First-principles data

Q: What does PET-OMAD-S (machine-learned potential) give for the point defect Cd_Zn in Cu₂ZnSnS₄ [I-4] (1/4 substitution)?
A: The substitution energy is 0.49 eV.

Q: What does GGA-PBE give for the point defect As_Te (site 1 of 6) in a sheet of BiSb₃Te₆ (1/12 substitution)?
A: The substitution energy is 0.94 eV.